Computed values

With TASK on r2SCAN geometries, we obtain for the P42/mnm phase of SnO2 in which selenium substitutes for 1.04% of the oxygen atoms (5.7×10²⁰ dopants per cm³) (q = 0 dopants in a periodic supercell, undoped-host r2SCAN lattice parameters, site symmetry C_s, scalar-relativistic) (remark: not checked against measurements; another form is close in energy, and other methods may prefer it) a calculated mean energy of the lowest impurity band in the gap (above the valence band edge) of 0.25 eV, a calculated bottom of the lowest impurity band in the gap (above the valence band edge) of 0.21 eV, a calculated top of the lowest impurity band in the gap (above the valence band edge) of 0.30 eV, a filling of the lowest impurity band in the gap of 100 %, a share on Se of the lowest impurity band in the gap of 24 % and a share on Se's neighbors of the lowest impurity band in the gap of 9 %.